[DD-PBE0 on HSE06 geometries] MgO, Au_Mg center, charge +1, spin 1, about Oh symmetry, nucleus: Mg with 6 O at 2.06 to 2.10 Å, 4.26 Å from the atom with the most spin, mean of 6 alike (remark: the isotropic part lacks core polarization): isotropic ²⁵Mg hyperfine coupling a = -1.41 MHz, axial ²⁵Mg hyperfine coupling b (A∥ = a + 2b) = -0.28 MHz